## gas-phase cleavage of the parent ion SiHCl₂I⁺ into the fragment ion SiHClI⁺ and atomic Cl
ωB97M-V//ωB97X-D3(BJ) results
remark: not checked against measurements
reaction energy for dissociation at 0 K: 2.47 eV

## gas-phase fragmentation of the Fe(CO)₂(NO)⁻ anion to Fe(CO)₂⁻ and neutral NO
ωB97M-V//ωB97X-D3(BJ) results
remark: not checked against measurements; a ground state's spin is unsure; spin-contaminated
reaction energy for dissociation at 0 K: 2.72 eV

## gas-phase dissociation SiMe3(O2CH)⁺ → SiMe2(O2CH) + CH3⁺
ωB97M-V//ωB97X-D3(BJ) results
remark: not checked against measurements
reaction energy for dissociation at 0 K: 4.37 eV

## the gas-phase dissociation In(SiMe3)Cl2⁻ → InCl2⁻ + SiMe3
ωB97M-V//ωB97X-D3(BJ) results
remark: not checked against measurements
reaction energy for dissociation at 0 K: 1.13 eV

## the gas-phase dissociation ZnHMe⁺ → ZnMe + H⁺
ωB97M-V//ωB97X-D3(BJ) results
remark: not checked against measurements
reaction energy for dissociation at 0 K: 7.36 eV

## gas-phase dissociation WCl5(OMe2)⁻ → WCl5⁻ + Me2O
ωB97M-V//ωB97X-D3(BJ) results
remark: not checked against measurements; far from the other functionals
reaction energy for dissociation at 0 K: 0.65 eV

## the gas-phase dissociation Sb(SH)3⁻ → Sb(SH)2⁻ + SH
ωB97M-V//ωB97X-D3(BJ) results
remark: not checked against measurements
reaction energy for dissociation at 0 K: 1.80 eV

## gas-phase elimination of an atomic chlorine anion from CClI₂⁻ to leave CI₂
ωB97M-V//ωB97X-D3(BJ) results
remark: not checked against measurements
reaction energy for dissociation at 0 K: 1.86 eV

## Sr⁺ formation from Sr(O₂CH)⁺ via O₂CH loss in the gas phase
ωB97M-V//ωB97X-D3(BJ) results
remark: not checked against measurements
reaction energy for dissociation at 0 K: 5.38 eV

## gas-phase fragmentation of the WCl₄Br⁻ anion to WCl₄⁻ and atomic bromine
ωB97M-V//ωB97X-D3(BJ) results
remark: not checked against measurements; far from the other functionals
reaction energy for dissociation at 0 K: 3.26 eV

## gas-phase dissociation Si(CH2SiMe3)F3⁻ → Si(CH2SiMe3)F2 + F⁻
ωB97M-V//ωB97X-D3(BJ) results
remark: not checked against measurements; the ion is at best metastable; a dipole-bound anion wouldn't show in this basis
reaction energy for dissociation at 0 K: 2.87 eV

## the gas-phase dissociation WO2S⁺ → WO2 + S⁺
ωB97M-V//ωB97X-D3(BJ) results
remark: not checked against measurements; spin-contaminated
reaction energy for dissociation at 0 K: 5.10 eV

## gas-phase elimination of an atomic fluorine anion from TeOF₃⁻ to leave TeOF₂
ωB97M-V//ωB97X-D3(BJ) results
remark: not checked against measurements
reaction energy for dissociation at 0 K: 3.26 eV

## the gas-phase dissociation SiCl(OH)⁺ → Si(OH)⁺ + Cl
ωB97M-V//ωB97X-D3(BJ) results
remark: not checked against measurements
reaction energy for dissociation at 0 K: 1.72 eV

## the gas-phase dissociation InH2(NMe3)⁺ → InH2⁺ + NMe3
ωB97M-V//ωB97X-D3(BJ) results
remark: not checked against measurements
reaction energy for dissociation at 0 K: 2.03 eV

## gas-phase fragmentation of the AsO₂Cl⁻ anion to AsO₂⁻ and atomic chlorine
ωB97M-V//ωB97X-D3(BJ) results
remark: not checked against measurements
reaction energy for dissociation at 0 K: 2.08 eV

## the gas-phase dissociation Zr(NHMe)4⁻ → Zr(NHMe)3 + NHMe⁻
ωB97M-V//ωB97X-D3(BJ) results
remark: not checked against measurements; more diffuse functions might bind the anion more; the ion is at best metastable
reaction energy for dissociation at 0 K: 3.00 eV

## gas-phase dissociation In(allyl)Me2⁺ → InMe2 + allyl⁺
ωB97M-V//ωB97X-D3(BJ) results
remark: not checked against measurements
reaction energy for dissociation at 0 K: 3.03 eV

## gas-phase fragmentation of the CoF(CO)⁻ anion to CoF⁻ and neutral CO
ωB97M-V//ωB97X-D3(BJ) results
remark: not checked against measurements; spin-contaminated
reaction energy for dissociation at 0 K: 1.67 eV

## Cr⁺ production from gas-phase CrS⁺ by loss of atomic sulfur
ωB97M-V//ωB97X-D3(BJ) results
remark: not checked against measurements; spin-contaminated
reaction energy for dissociation at 0 K: 2.22 eV

## the gas-phase dissociation WCl2Br⁺ → WCl2⁺ + Br
ωB97M-V//ωB97X-D3(BJ) results
remark: not checked against measurements; a ground state's spin is unsure
reaction energy for dissociation at 0 K: 3.56 eV

## gas-phase fragmentation of the Sn(SiH₃)₂⁻ anion to Sn(SiH₃)⁻ and neutral SiH₃
ωB97M-V//ωB97X-D3(BJ) results
remark: not checked against measurements
reaction energy for dissociation at 0 K: 2.63 eV

## formation of the Br⁺ fragment ion from gaseous SnBr₂⁺ by neutral loss of SnBr
ωB97M-V//ωB97X-D3(BJ) results
remark: not checked against measurements
reaction energy for dissociation at 0 K: 5.47 eV

## the gas-phase dissociation CuCp(thf)⁺ → Cu(thf) + Cp⁺, thf: tetrahydrofuran
ωB97M-V//ωB97X-D3(BJ) results
remark: not checked against measurements; the double hybrid and the other functionals disagree
reaction energy for dissociation at 0 K: 4.98 eV